Simulation summary

Q: What does r²SCAN give for an ordered alloy with Y on 1 of 8 In sites in InP [F-43m, #216] (neutral In7YP8 cell of symmetry F-43m, in tension along [111], other stresses relaxed)?
A: The length of the most stretched In–P bond at 0% tensile strain is 2.585 Å, the length of the most stretched In–P bond at 1% tensile strain is 2.599 Å, the length of the most stretched In–P bond at 2.5% tensile strain is 2.622 Å, the length of the most stretched In–P bond at 5% tensile strain is 2.668 Å, the length of the most stretched In–P bond at 7.5% tensile strain is 2.723 Å and the length of the most stretched In–P bond at 10% tensile strain is 2.788 Å.